Simulation summary

Task: estimate the HSE06 result for interstitial Co in α-Al2O3 (space group R-3c) (charge 0, spin 1/2, about C1 symmetry, nucleus: O with 4 Al at 1.82 to 2.22 Å and 1 Co at 1.97 Å, 1.97 Å from the atom with the most spin) (remark: this charge is never the stable one).
Answer: isotropic ¹⁷O hyperfine coupling a -0.66 MHz, axial ¹⁷O hyperfine coupling b (A∥ = a + 2b) -4.46 MHz, quadrupole coupling eQVzz/h of ¹⁷O 0.95 MHz, field-gradient asymmetry η 0.41, net spin on the atom (in its Voronoi cell) 0.007 electrons and net p spin on the atom (in its PAW sphere) 0.004 electrons

Q: What does rev-vdW-DF2 give for SiI2CH3 adsorbed on the (131) surface of C54-phase TiSi2 with mixed Si/Ti termination (lattice parameters a < b < c) (remark: this method missed its lab check; some starts fell apart, so it may be short-lived)?
A: The formation energy (against CH4(g), SiH4(g), HI(g) and H2(g)) is -3.79 eV.

Q: What does ωB97M-V/C-PCM//B3LYP-D4 give for the wet-etch reaction in which aqueous HF2⁻ breaks the Ge-Ge bond of germanium modeled as a GeH2(GeH3)-GeH3 cluster (no further explicit waters, etchant at 1 mol/L, direct path with no adduct) (remark: this method missed its lab check; the change with temperature is unreliable; with so few waters the barrier may be far off; ωB97M-V's barriers for Ge and SiGe are far above those from measured etch rates)?
A: The log10 of the Eyring rate per bond in s⁻¹ (80 °C, 1 mol/L of etchant) is -7.3.

Task: estimate the r2SCAN+rVV10//rev-vdW-DF2 result for SiH3SiH2 adsorbed on Mo(110) precovered with 2.3 acac per nm² (1.75 nm² cell, acac: acetylacetonate) (remark: the same calculation in rev-vdW-DF2 missed its lab check on clean surfaces; an adsorbed state may be short-lived; the layer has a lower arrangement that the search missed; the clean surface's cell may differ in width).
Answer: change in adsorption energy from the clean surface (positive if weaker) 0.00 eV

Q: What does r2SCAN with HSE06 band edges give for an Er-on-Ta substitution in ferroelectric LiTaO3 (with the pure elements as reservoirs) (remark: the guest's 4f shell is frozen; not checked against measurements)?
A: The formation energy with Fermi level in mid gap is 1.62 eV and the most stable charge with Fermi level in mid gap is -2 e.

Task: estimate the HSE06 ΔSCF on r2SCAN+rVV10 geometries result for a Si atom (in SiH3; bonded to 3 H, and to Si of the surface) of reacted Si2H6 (split into SiH3 (on Si) and H4OSi (with OH from the slab, with no bond to the surface)) on Si0.5Ge0.5(100) with every Si–Ge dimer saturated by OH (on Si) and H (on Ge), adjacent dimers in a row oppositely oriented (coverage 0.82 per nm²) (remark: its lab check passed, but had no case like this; one random arrangement of the alloy; other products may be lower).
Answer: core-level Si 2p3/2 binding energy (from the vacuum level of the adsorbate-free surface, calibrated to one measured line) 104.54 eV and core-level Si 2p3/2 binding-energy shift (relative to the substrate's own line) 0.81 eV

Q: What does r2SCAN+rVV10 give for γ-InSe (R3m) with Ge on 6.25% of the In sites (1.1×10²¹ cm⁻³) (bulk layered crystal, periodic array of neutral dopants, site beside 3 Se and 1 In (in its layer's upper half, along z), at the undoped r2SCAN+rVV10 lattice, site symmetry 3m) (remark: not checked against measurements; another form is close in energy, and other methods may prefer it)?
A: The lattice strain along c if the cell were freed is -0.226 %, the lattice strain perpendicular to c if the cell were freed is -0.066 %, the linear lattice strain per dopant density is -1.12 Å³ and the calculated change in the band gap from the dopants' lattice strain alone is -0.002 eV.

Task: estimate the PBEsol on HSE06 geometries result for a native O interstitial next to a Zr-on-Hf substitution in polar orthorhombic HfO2 (space group Pca21) (charge +1, spin 1/2, about C1 symmetry) (remark: this charge is never the stable one; the electron may be partly the host's own).
Answer: net spin on all the Hf atoms 0.00 electrons, net spin on all the O atoms 1.00 electrons and net spin on all the Zr atoms -0.01 electrons

Task: estimate the HSE06 on r2SCAN geometries result for an O vacancy holding one H (charge 0; as H on metal; the missing O was bonded to 3 Ga; nearest metals Ga at 1.8 Å, Ga at 1.9 Å, Ga at 2.5 Å, Ga at 3.0 Å and Zn at 3.0 Å) in amorphous gallium-zinc oxide (5:1 Ga:Zn) (remark: not checked against measurements; a learned potential made the glass; this form is never the stable one in HSE06).
Answer: standard deviation of the whole ESR pattern from In, Ga and H hyperfine splittings 67.0 mT, standard deviation of the whole ESR pattern from In, Ga and H hyperfine splittings (without the nucleus that adds most) 23.5 mT and participation ratio of the spin (as a share of a cell of about 170 atoms) 0.039

Q: What does r2SCAN give for one argon atom introduced into the amorphous MoN structure (mean over cells) (remark: not checked against measurements; the glass itself settled at a site, which makes this unsure; a most stable site has a host atom moved to another place, and a lower one may have been missed; a site's energy may be too low, if the glass itself settled; a learned potential made the glass)?
A: The zero-point correction to the solution energy at the most stable site (from Ar gas) is 0.04 eV.

Task: estimate the ωB97M-V/SMD//B3LYP-D4 result for F⁻-induced Ge-Ge bond breaking in Ge(GeH3)(OH)2-GeH3 (a germanium cluster model) in water (2 further explicit waters, etchant at 1 mol/L, associative path) (remark: this method missed its lab check).
Answer: Gibbs energy of the reactant complex relative to the separated reactants (25 °C) 12.6 kJ/mol, Gibbs energy of the first transition state relative to the separated reactants (Ge-F forms, 25 °C) 34.9 kJ/mol, Gibbs energy of the first intermediate relative to the separated reactants (adduct, 25 °C) 31.9 kJ/mol, Gibbs energy of the second transition state relative to the separated reactants (Ge-Ge breaks, 25 °C) 87.7 kJ/mol, Gibbs energy of the second intermediate relative to the separated reactants (with the bond broken and a new group on the center, 25 °C) 78.6 kJ/mol and Gibbs energy of the third transition state relative to the separated reactants (H transfer, 25 °C) 106.6 kJ/mol

Task: estimate the RPBE on r2SCAN geometries result for W diffusing by the vacancy mechanism in Ir-Al compound IrAl (space group Pm-3m) (on Ir's site, paired with a vacancy of Ir) (remark: not checked against measurements; may not be converged with the cell's size; a structure wasn't relaxed in its final electronic state).
Answer: solute-vacancy binding energy (positive if they attract) -0.29 eV

Task: estimate the HSE06 result for interstitial F next to an Al-on-Si substitution in low quartz (SiO2) (net spin 1 μB at charge -1 and 0 μB at charge -2) (remark: it has rearranged away from the named sites; the pair isn't bound at some charges; such values missed their lab check).
Answer: relaxation energy (charge -1, from the geometry of charge -2) 1.56 eV, Huang Rhys factor (charge -1, from the geometry of charge -2) 32, effective phonon energy (charge -1, along the -1/-2 configuration coordinate) 42 meV, relaxation energy (charge -2, from the geometry of charge -1) 2.10 eV, Huang Rhys factor (charge -2, from the geometry of charge -1) 44 and effective phonon energy (charge -2, along the -1/-2 configuration coordinate) 42 meV

Task: estimate the r2SCAN result for decohesion at a (111) layer of molybdenum atoms substituting for iridium in Ir (space group Fm-3m) (3.91 Mo per nm² or 1 per 4 primitive cells of the plane, neutral cell, cut between atomic planes 2.22 Å apart).
Answer: rigid separation energy (rigidly separated, far apart) 5.420 J/m²

Task: estimate the HSE06 result for a N-on-O substitution next to a Ga-on-Zr substitution in monoclinic ZrO2 (space group P21/c) (charge +1, spin 1/2, on the O site with 3 Zr at a mean 2.09 Å, about C1 symmetry, nucleus: O with 3 Zr at 2.11 to 2.22 Å, 2.73 Å from the atom with the most spin) (remark: this charge is never the stable one).
Answer: principal ¹⁷O hyperfine value (smallest in size) -1.61 MHz, principal ¹⁷O hyperfine value (middle in size) -1.92 MHz, principal ¹⁷O hyperfine value (largest in size) -13.0 MHz and core-polarization part of the isotropic ¹⁷O hyperfine coupling 2.80 MHz

Q: What does r2SCAN+rVV10 give for the reaction CH3* → CH2* + H* (decomposition of an adsorbed fragment; the group's H moves to a surface Al atom that is two bonds from its site, and its C atom bonds to a surface As atom that is bonded to its site) at two bonded surface atoms (Al-CH3 and As-H) on (110) face of AlAs, otherwise bare (1.36 nm² cell) (remark: not checked against measurements)?
A: The reaction energy is 1.26 eV.